Task: estimate the r²SCAN+rVV10 result for TaAu3Po4 (P-43m).
Answer: EFG tensor eigenvalue Vzz for Ta 0.00 ×10²¹ V/m², EFG tensor eigenvalue Vzz for Po -24.8 ×10²¹ V/m² and (Vxx − Vyy)/Vzz at the Po site 0.00

Q: What does r2SCAN give for K2Pb(OH)6 (potassium hexahydroxyplumbate) (#148)?
A: The EFG tensor eigenvalue Vzz for K is -0.64 ×10²¹ V/m², the (Vxx − Vyy)/Vzz at the K site is 0.00, the absolute value of eQV_zz/h at the potassium nucleus is 0.939 MHz, the highest K NQR frequency is 0.470 MHz, the EFG tensor eigenvalue Vzz for Pb is -3.34 ×10²¹ V/m² and the (Vxx − Vyy)/Vzz at the Pb site is 0.00.

Task: estimate the r2SCAN result for MnFe2GaN (#12).
Answer: EFG tensor eigenvalue Vzz for Mn -6.72 ×10²¹ V/m², (Vxx − Vyy)/Vzz at the Mn site 0.21, absolute value of eQV_zz/h at the manganese nucleus 53.7 MHz, highest Mn NQR frequency 16.0 MHz, EFG tensor eigenvalue Vzz for Fe -5.23 ×10²¹ V/m² and (Vxx − Vyy)/Vzz at the Fe site 0.30

Task: estimate the r2SCAN result for MgTiTeO6 (#163).
Answer: EFG tensor eigenvalue Vzz for Mg 0.099 ×10²¹ V/m², (Vxx − Vyy)/Vzz at the Mg site 0.00, absolute value of eQV_zz/h at the magnesium nucleus 0.476 MHz, highest Mg NQR frequency 0.143 MHz, EFG tensor eigenvalue Vzz for Ti 2.80 ×10²¹ V/m² and (Vxx − Vyy)/Vzz at the Ti site 0.00

Q: What does r²SCAN+rVV10 give for ZrSnBi (#129)?
A: The EFG tensor eigenvalue Vzz for Zr is -2.00 ×10²¹ V/m², the (Vxx − Vyy)/Vzz at the Zr site is 0.00, the absolute value of eQV_zz/h at the zirconium nucleus is 8.52 MHz, the highest Zr NQR frequency is 2.56 MHz, the EFG tensor eigenvalue Vzz for Sn is -21.8 ×10²¹ V/m² and the (Vxx − Vyy)/Vzz at the Sn site is 0.00.

Task: estimate the r²SCAN+rVV10 result for BiTiO3Cl (C2/m).
Answer: EFG tensor eigenvalue Vzz for Bi 27.2 ×10²¹ V/m², (Vxx − Vyy)/Vzz at the Bi site 0.20, absolute value of eQV_zz/h at the bismuth nucleus 278 MHz, highest Bi NQR frequency 46.2 MHz, EFG tensor eigenvalue Vzz for Ti -2.06 ×10²¹ V/m² and (Vxx − Vyy)/Vzz at the Ti site 0.28

Task: estimate the r2SCAN result for Zr2CoSi (Pmc21).
Answer: EFG tensor eigenvalue Vzz for Co 4.09 ×10²¹ V/m², (Vxx − Vyy)/Vzz at the Co site 0.45, absolute value of eQV_zz/h at the cobalt nucleus 41.6 MHz, highest Co NQR frequency 8.73 MHz, EFG tensor eigenvalue Vzz for Si -0.54 ×10²¹ V/m² and (Vxx − Vyy)/Vzz at the Si site 0.44

Task: estimate the r2SCAN result for Cs3AlO3 (P21/c).
Answer: EFG tensor eigenvalue Vzz for Al 2.96 ×10²¹ V/m², (Vxx − Vyy)/Vzz at the Al site 0.32, absolute value of eQV_zz/h at the aluminum nucleus 10.5 MHz and highest Al NQR frequency 3.08 MHz

Q: What does r2SCAN give for Zr6In5Ga (#71)?
A: The EFG tensor eigenvalue Vzz for Ga is -8.87 ×10²¹ V/m², the (Vxx − Vyy)/Vzz at the Ga site is 0.21, the absolute value of eQV_zz/h at the gallium nucleus is 36.7 MHz and the highest Ga NQR frequency is 18.5 MHz.

Q: What does r2SCAN give for Sr2GaSn3 (#8)?
A: The EFG tensor eigenvalue Vzz for Ga is 3.50 ×10²¹ V/m², the (Vxx − Vyy)/Vzz at the Ga site is 0.98, the absolute value of eQV_zz/h at the gallium nucleus is 14.5 MHz and the highest Ga NQR frequency is 8.31 MHz.

Task: estimate the r²SCAN+U result for Li2PbPuCl8 (P-1).
Answer: EFG tensor eigenvalue Vzz for Li 0.082 ×10²¹ V/m², (Vxx − Vyy)/Vzz at the Li site 0.24, absolute value of eQV_zz/h at the lithium nucleus 0.079 MHz, highest Li NQR frequency 0.040 MHz, EFG tensor eigenvalue Vzz for Pb -20.4 ×10²¹ V/m² and (Vxx − Vyy)/Vzz at the Pb site 0.89

Task: estimate the r2SCAN result for NbMn4P2 (#136).
Answer: EFG tensor eigenvalue Vzz for Nb 3.69 ×10²¹ V/m², (Vxx − Vyy)/Vzz at the Nb site 0.24, absolute value of eQV_zz/h at the niobium nucleus 28.6 MHz, highest Nb NQR frequency 4.74 MHz, EFG tensor eigenvalue Vzz for Mn -3.62 ×10²¹ V/m² and (Vxx − Vyy)/Vzz at the Mn site 0.23

Q: What does r²SCAN+rVV10 give for RbScInTe3 (P21/m)?
A: The EFG tensor eigenvalue Vzz for Rb is -2.03 ×10²¹ V/m², the (Vxx − Vyy)/Vzz at the Rb site is 0.58, the absolute value of eQV_zz/h at the rubidium nucleus is 6.55 MHz, the highest Rb NQR frequency is 3.46 MHz, the EFG tensor eigenvalue Vzz for Sc is -1.11 ×10²¹ V/m² and the (Vxx − Vyy)/Vzz at the Sc site is 0.46.

Q: What does r2SCAN give for BaCa3Pd8 (#156)?
A: The EFG tensor eigenvalue Vzz for Ba is 1.10 ×10²¹ V/m², the (Vxx − Vyy)/Vzz at the Ba site is 0.00, the absolute value of eQV_zz/h at the barium nucleus is 6.30 MHz and the highest Ba NQR frequency is 3.15 MHz.

Task: estimate the r2SCAN result for Ta3CoGa2C (#227).
Answer: EFG tensor eigenvalue Vzz for C -0.40 ×10²¹ V/m² and (Vxx − Vyy)/Vzz at the C site 0.00

Task: estimate the r2SCAN result for Ti6Sn2C (#164).
Answer: EFG tensor eigenvalue Vzz for C -0.18 ×10²¹ V/m² and (Vxx − Vyy)/Vzz at the C site 0.00

Q: What does r2SCAN give for VCrSi4 (C2/m)?
A: The EFG tensor eigenvalue Vzz for V is -3.35 ×10²¹ V/m², the (Vxx − Vyy)/Vzz at the V site is 0.48, the absolute value of eQV_zz/h at the vanadium nucleus is 4.22 MHz, the highest V NQR frequency is 0.882 MHz, the EFG tensor eigenvalue Vzz for Cr is -3.15 ×10²¹ V/m² and the (Vxx − Vyy)/Vzz at the Cr site is 0.30.

Task: estimate the r2SCAN result for Sc5In (#65).
Answer: EFG tensor eigenvalue Vzz for In 3.71 ×10²¹ V/m², (Vxx − Vyy)/Vzz at the In site 0.52, absolute value of eQV_zz/h at the indium nucleus 69.3 MHz and highest In NQR frequency 11.3 MHz

Task: estimate the r2SCAN result for YCoSn2 (#63).
Answer: EFG tensor eigenvalue Vzz for Sn 15.1 ×10²¹ V/m² and (Vxx − Vyy)/Vzz at the Sn site 0.48

Task: estimate the r2SCAN result for MgGaBO4 (#63).
Answer: EFG tensor eigenvalue Vzz for Mg 0.86 ×10²¹ V/m², (Vxx − Vyy)/Vzz at the Mg site 0.33, absolute value of eQV_zz/h at the magnesium nucleus 4.14 MHz, highest Mg NQR frequency 1.22 MHz, EFG tensor eigenvalue Vzz for Ga -8.22 ×10²¹ V/m² and (Vxx − Vyy)/Vzz at the Ga site 0.98

Q: What does r²SCAN+rVV10 give for BaTeS2 (#44)?
A: The EFG tensor eigenvalue Vzz for S is 23.8 ×10²¹ V/m², the (Vxx − Vyy)/Vzz at the S site is 0.13, the absolute value of eQV_zz/h at the sulfur nucleus is 40.0 MHz and the highest S NQR frequency is 20.0 MHz.

Q: What does r2SCAN give for RuRhPd2 (#160)?
A: The EFG tensor eigenvalue Vzz for Ru is 3.06 ×10²¹ V/m², the (Vxx − Vyy)/Vzz at the Ru site is 0.00, the absolute value of eQV_zz/h at the ruthenium nucleus is 34.1 MHz, the highest Ru NQR frequency is 10.2 MHz, the EFG tensor eigenvalue Vzz for Rh is 3.69 ×10²¹ V/m² and the (Vxx − Vyy)/Vzz at the Rh site is 0.00.

Task: estimate the r2SCAN result for Ca6PbO8 (#225).
Answer: EFG tensor eigenvalue Vzz for Ca 1.63 ×10²¹ V/m², (Vxx − Vyy)/Vzz at the Ca site 0.59, absolute value of eQV_zz/h at the calcium nucleus 1.60 MHz, highest Ca NQR frequency 0.331 MHz and EFG tensor eigenvalue Vzz for Pb 0.00 ×10²¹ V/m²

Task: estimate the r2SCAN result for Ra2CdWO6 (#225).
Answer: EFG tensor eigenvalue Vzz for Ra 0.00 ×10²¹ V/m², EFG tensor eigenvalue Vzz for Cd 0.00 ×10²¹ V/m², EFG tensor eigenvalue Vzz for W 0.00 ×10²¹ V/m², EFG tensor eigenvalue Vzz for O 3.12 ×10²¹ V/m², (Vxx − Vyy)/Vzz at the O site 0.00 and absolute value of eQV_zz/h at the oxygen nucleus 1.93 MHz

Q: What does r2SCAN give for K2GeTeO6 (#146)?
A: The EFG tensor eigenvalue Vzz for Ge is 0.55 ×10²¹ V/m², the (Vxx − Vyy)/Vzz at the Ge site is 0.00, the absolute value of eQV_zz/h at the germanium nucleus is 2.60 MHz, the highest Ge NQR frequency is 0.434 MHz, the EFG tensor eigenvalue Vzz for Te is 1.51 ×10²¹ V/m² and the (Vxx − Vyy)/Vzz at the Te site is 0.00.

Task: estimate the r²SCAN+rVV10 result for Rb2SeCl6 (#225).
Answer: EFG tensor eigenvalue Vzz for Rb 0.00 ×10²¹ V/m², EFG tensor eigenvalue Vzz for Se 0.00 ×10²¹ V/m², EFG tensor eigenvalue Vzz for Cl 21.0 ×10²¹ V/m², (Vxx − Vyy)/Vzz at the Cl site 0.00, absolute value of eQV_zz/h at the chlorine nucleus 41.5 MHz and highest Cl NQR frequency 20.8 MHz

Task: estimate the r²SCAN+U result for Tutton's salt Rb2Ni(SO4)2·6H2O.
Answer: EFG tensor eigenvalue Vzz for Rb 1.47 ×10²¹ V/m², (Vxx − Vyy)/Vzz at the Rb site 0.79, absolute value of eQV_zz/h at the rubidium nucleus 4.73 MHz, highest Rb NQR frequency 2.60 MHz, EFG tensor eigenvalue Vzz for Ni -2.79 ×10²¹ V/m² and (Vxx − Vyy)/Vzz at the Ni site 0.40

Q: What does r2SCAN give for ScHfZr2N (#123)?
A: The EFG tensor eigenvalue Vzz for Sc is 0.97 ×10²¹ V/m², the (Vxx − Vyy)/Vzz at the Sc site is 0.00, the absolute value of eQV_zz/h at the scandium nucleus is 5.16 MHz, the highest Sc NQR frequency is 1.11 MHz, the EFG tensor eigenvalue Vzz for Hf is -38.7 ×10²¹ V/m² and the (Vxx − Vyy)/Vzz at the Hf site is 0.00.

Task: estimate the r2SCAN result for Ti3AsN (#63).
Answer: EFG tensor eigenvalue Vzz for As -2.77 ×10²¹ V/m², (Vxx − Vyy)/Vzz at the As site 0.68, absolute value of eQV_zz/h at the arsenic nucleus 20.8 MHz, highest As NQR frequency 11.2 MHz, EFG tensor eigenvalue Vzz for N -1.45 ×10²¹ V/m² and (Vxx − Vyy)/Vzz at the N site 0.84

Q: What does r2SCAN give for BaPb (#63)?
A: The EFG tensor eigenvalue Vzz for Ba is 3.17 ×10²¹ V/m², the (Vxx − Vyy)/Vzz at the Ba site is 0.85, the absolute value of eQV_zz/h at the barium nucleus is 18.1 MHz, the highest Ba NQR frequency is 10.1 MHz, the EFG tensor eigenvalue Vzz for Pb is -49.3 ×10²¹ V/m² and the (Vxx − Vyy)/Vzz at the Pb site is 0.53.

Q: What does r²SCAN+U give for CuAuF6 (#14)?
A: The EFG tensor eigenvalue Vzz for Cu is 23.5 ×10²¹ V/m², the (Vxx − Vyy)/Vzz at the Cu site is 0.21, the absolute value of eQV_zz/h at the copper nucleus is 125 MHz and the highest Cu NQR frequency is 62.9 MHz.

Task: estimate the r2SCAN result for Sc4GaSnN2 (#187).
Answer: EFG tensor eigenvalue Vzz for N 0.26 ×10²¹ V/m², (Vxx − Vyy)/Vzz at the N site 0.00, absolute value of eQV_zz/h at the nitrogen nucleus 0.127 MHz and highest N NQR frequency 0.096 MHz